Simulation summary

formula  symmetry  case  functional  mean of the two principal surface stresses (tension positive) [N/m]
monoclinic Hf₄CuSi₄(010) slab  C2/m, No. 12  Hf₄CuSi₄-terminated, with Hf₄CuSi₄ beneath  r²SCAN  1.9
Zr3In  Pm-3m  (111) surface, ending in Zr3In over Zr3In  r²SCAN  1.2
monoclinic LaCuMnSe₃(100) slab  P2₁/m, No. 11  Se-terminated, with Mn, Se and La beneath  r²SCAN  0.3
Heusler Ni₂TaAl(111) slab  -  terminated by a half-occupied layer of Al, with Ni beneath  r²SCAN  1.9
tetragonal HfTi₄N₄(001) slab  I4/m, No. 87  HfTi₄N₄-terminated, with HfTi₄N₄ beneath  r²SCAN  4.7
monoclinic CaGa₄(100) slab  C2/m, No. 12  Ga-terminated, with CaGa₂ beneath  r²SCAN  2.0
monoclinic Sr₃Pd₂Sn₄(010) slab  C2/m, No. 12  Sr₃Pd₂Sn₄-terminated, with Sr₃Pd₂Sn₄ beneath  r²SCAN  0.5
monoclinic FeCl₂·2H₂O(010) slab  C2/m, No. 12  terminated by 2 H, with O and FeCl₂ beneath  r2SCAN+U+rVV10  0.1
orthorhombic NiIr₂(110) slab  Immm, No. 71  NiIr₂-terminated, with NiIr₂ beneath  r²SCAN  4.3
tetragonal Mg₈Pd(101) slab  I4/mmm, No. 139  terminated by a half-occupied layer of Mg₂Pd, with 3 Mg beneath  r²SCAN  1.1
hexagonal ScFe₆Ge₆(10-11) slab  P6/mmm, No. 191  terminated by a half-occupied layer of Sc, with Ge beneath  r²SCAN  1.8
vysotskite (palladium sulfide)  P4₂/m, No. 84  (121) surface, S-terminated, with S and Pd beneath  r²SCAN  0.7